Crystal & Symmetry & Method & Result \\
\hline
GaPd7Ca2P3 & I-4m2 & DFT (r2SCAN) & Pd 4d electron count per atom (filled states) 9.3; DOS-weighted average of E − EF over occupied Pd 4d states -3.46 eV; Ga 4s electron count per atom (filled states) 1.3; DOS-weighted average of E − EF over occupied Ga 4s states -6.67 eV; Ga 4p electron count per atom (filled states) 2.0; DOS-weighted average of E − EF over occupied Ga 4p states -4.00 eV \\
Al3PtPd3Ge & R3 & DFT (r2SCAN) & Ge 4s electron count per atom (filled states) 1.3; DOS-weighted average of E − EF over occupied Ge 4s states -9.74 eV; Ge 4p electron count per atom (filled states) 2.8; DOS-weighted average of E − EF over occupied Ge 4p states -4.88 eV \\
VNb6Ti & Cmmm & DFT (r2SCAN) & Ti 3d electron count per atom (filled states) 2.8; DOS-weighted average of E − EF over occupied Ti 3d states -1.33 eV; Nb 4d electron count per atom (filled states) 4.3; DOS-weighted average of E − EF over occupied Nb 4d states -1.73 eV; V 3d electron count per atom (filled states) 3.8; DOS-weighted average of E − EF over occupied V 3d states -1.47 eV \\
AlAu2LaGe & P4/nmm & DFT (r2SCAN) & Al 3p electron count per atom (filled states) 2.3; DOS-weighted average of E − EF over occupied Al 3p states -3.26 eV; Ge 4s electron count per atom (filled states) 1.5; DOS-weighted average of E − EF over occupied Ge 4s states -8.81 eV; Ge 4p electron count per atom (filled states) 3.0; DOS-weighted average of E − EF over occupied Ge 4p states -3.28 eV \\
AlWV2 & P4/mmm & DFT (r2SCAN) & V 3d electron count per atom (filled states) 3.9; DOS-weighted average of E − EF over occupied V 3d states -1.92 eV; W 5d electron count per atom (filled states) 5.0; DOS-weighted average of E − EF over occupied W 5d states -2.57 eV; Al 3p electron count per atom (filled states) 2.5; DOS-weighted average of E − EF over occupied Al 3p states -3.18 eV \\
AgSeS & P2/m & DFT (r2SCAN) & Ag 4d electron count per atom (filled states) 9.7; DOS-weighted average of E − EF over occupied Ag 4d states -4.20 eV; Se 4p electron count per atom (filled states) 4.3; DOS-weighted average of E − EF over occupied Se 4p states -3.70 eV; S 3p electron count per atom (filled states) 4.4; DOS-weighted average of E − EF over occupied S 3p states -3.85 eV \\
Ag10LaBa & Pmmm & DFT (r2SCAN) & Ba 5p electron count per atom (filled states) 6.0; DOS-weighted average of E − EF over occupied Ba 5p states -14.11 eV; La 5d electron count per atom (filled states) 2.2; DOS-weighted average of E − EF over occupied La 5d states -2.21 eV; La 4f electron count per atom (filled states) 0.1; DOS-weighted average of E − EF over occupied La 4f states -2.47 eV \\
Eu2O5C & Cmcm & DFT (r2SCAN) & O 2p electron count per atom (filled states) 4.7; DOS-weighted average of E − E_VBM over occupied O 2p states -3.08 eV \\
Sc6Bi3Sb2Te & C2/m & r2SCAN+rVV10 & Sc 3d electron count per atom (filled states) 1.8; DOS-weighted average of E − EF over occupied Sc 3d states -2.53 eV; Bi 6s electron count per atom (filled states) 1.7; DOS-weighted average of E − EF over occupied Bi 6s states -11.33 eV; Bi 6p electron count per atom (filled states) 4.0; DOS-weighted average of E − EF over occupied Bi 6p states -2.76 eV \\
ScAgTe2O8 & Cmmm & DFT (r2SCAN) & Ag 4d electron count per atom (filled states) 9.7; DOS-weighted average of E − EF over occupied Ag 4d states -2.05 eV; Sc 3d electron count per atom (filled states) 1.1; DOS-weighted average of E − EF over occupied Sc 3d states -4.70 eV; Te 5s electron count per atom (filled states) 0.8; DOS-weighted average of E − EF over occupied Te 5s states -11.63 eV \\
Ti2FeNiPt2Al2 & P-4m2 & DFT (r2SCAN) & Pt 5d electron count per atom (filled states) 8.9; DOS-weighted average of E − EF over occupied Pt 5d states -4.75 eV; Al 3p electron count per atom (filled states) 2.6; DOS-weighted average of E − EF over occupied Al 3p states -3.96 eV \\
BiRaKTeO6 & P4/nmm & DFT (r2SCAN) & Te 5s electron count per atom (filled states) 0.7; DOS-weighted average of E − E_VBM over occupied Te 5s states -9.61 eV; Te 5p electron count per atom (filled states) 1.3; DOS-weighted average of E − E_VBM over occupied Te 5p states -5.41 eV; O 2p electron count per atom (filled states) 5.1; DOS-weighted average of E − E_VBM over occupied O 2p states -2.36 eV \\
LuCuGa2 & Cmcm & DFT (r2SCAN) & Lu 5d electron count per atom (filled states) 2.3; DOS-weighted average of E − EF over occupied Lu 5d states -3.00 eV; Lu 4f electron count per atom (filled states) 14; DOS-weighted average of E − EF over occupied Lu 4f states -5.15 eV; Cu 3d electron count per atom (filled states) 9.6; DOS-weighted average of E − EF over occupied Cu 3d states -3.79 eV \\
CuTi3V2P6O24 & P1 & r2SCAN+U & Cu 3d electron count per atom (filled states) 9.2; DOS-weighted average of E − E_VBM over occupied Cu 3d states -2.70 eV; Ti 3d electron count per atom (filled states) 1.9; DOS-weighted average of E − E_VBM over occupied Ti 3d states -6.22 eV; V 3d electron count per atom (filled states) 3.4; DOS-weighted average of E − E_VBM over occupied V 3d states -0.92 eV \\
Nb4C3N & P2/c & DFT (r2SCAN) & Nb 4d electron count per atom (filled states) 3.5; DOS-weighted average of E − EF over occupied Nb 4d states -4.25 eV; C 2p electron count per atom (filled states) 3.2; DOS-weighted average of E − EF over occupied C 2p states -4.76 eV; N 2p electron count per atom (filled states) 4.2; DOS-weighted average of E − EF over occupied N 2p states -5.10 eV \\
La2CuZn3Ga4 & P-4m2 & DFT (r2SCAN) & La 5d electron count per atom (filled states) 2.4; DOS-weighted average of E − EF over occupied La 5d states -2.21 eV; La 4f electron count per atom (filled states) 0.2; DOS-weighted average of E − EF over occupied La 4f states -1.61 eV; Cu 3d electron count per atom (filled states) 9.7; DOS-weighted average of E − EF over occupied Cu 3d states -3.03 eV \\
C12H12N2O7 & P21212 & r2SCAN+rVV10 & C 2p electron count per atom (filled states) 2.6; DOS-weighted average of E − E_VBM over occupied C 2p states -5.48 eV; H 1s electron count per atom (filled states) 0.6; DOS-weighted average of E − E_VBM over occupied H 1s states -6.85 eV; O 2p electron count per atom (filled states) 4.7; DOS-weighted average of E − E_VBM over occupied O 2p states -3.73 eV \\
Sn2AgMgLa & I-4m2 & DFT (r2SCAN) & La 5d electron count per atom (filled states) 2.2; DOS-weighted average of E − EF over occupied La 5d states -2.27 eV; La 4f electron count per atom (filled states) 0.2; DOS-weighted average of E − EF over occupied La 4f states -1.37 eV; Ag 4d electron count per atom (filled states) 9.8; DOS-weighted average of E − EF over occupied Ag 4d states -5.40 eV \\
FeMo2Ti8 & C2/m & DFT (r2SCAN) & Ti 3d electron count per atom (filled states) 2.9; DOS-weighted average of E − EF over occupied Ti 3d states -1.53 eV; Mo 4d electron count per atom (filled states) 5.5; DOS-weighted average of E − EF over occupied Mo 4d states -1.87 eV; Fe 3d electron count per atom (filled states) 6.9; DOS-weighted average of E − EF over occupied Fe 3d states -2.04 eV \\
Mn4AuSiC2 & P-6m2 & DFT (r2SCAN) & Mn 3d electron count per atom (filled states) 5.6; DOS-weighted average of E − EF over occupied Mn 3d states -3.02 eV; Au 5d electron count per atom (filled states) 9.7; DOS-weighted average of E − EF over occupied Au 5d states -4.86 eV; Si 3p electron count per atom (filled states) 2.9; DOS-weighted average of E − EF over occupied Si 3p states -4.62 eV \\
SrPdPtSn2 & I-4m2 & DFT (r2SCAN) & Pd 4d electron count per atom (filled states) 9.4; DOS-weighted average of E − EF over occupied Pd 4d states -3.18 eV; Pt 5d electron count per atom (filled states) 9.2; DOS-weighted average of E − EF over occupied Pt 5d states -3.30 eV; Sn 5s electron count per atom (filled states) 1.5; DOS-weighted average of E − EF over occupied Sn 5s states -7.72 eV \\
AlZn14Ag & Amm2 & DFT (r2SCAN) & Ag 4d electron count per atom (filled states) 9.8; DOS-weighted average of E − EF over occupied Ag 4d states -5.91 eV; Zn 3d electron count per atom (filled states) 10; DOS-weighted average of E − EF over occupied Zn 3d states -7.95 eV; Al 3p electron count per atom (filled states) 3.4; DOS-weighted average of E − EF over occupied Al 3p states -4.09 eV \\
Mg3Sc4Th & P4/mmm & DFT (r2SCAN) & Th 6d electron count per atom (filled states) 3.5; DOS-weighted average of E − EF over occupied Th 6d states -1.33 eV; Th 5f electron count per atom (filled states) 0.4; DOS-weighted average of E − EF over occupied Th 5f states -0.63 eV; Sc 3d electron count per atom (filled states) 2.0; DOS-weighted average of E − EF over occupied Sc 3d states -0.93 eV \\
Ga6YLa & P-6m2 & DFT (r2SCAN) & Ga 4s electron count per atom (filled states) 1.1; DOS-weighted average of E − EF over occupied Ga 4s states -5.99 eV; Ga 4p electron count per atom (filled states) 2.0; DOS-weighted average of E − EF over occupied Ga 4p states -3.31 eV \\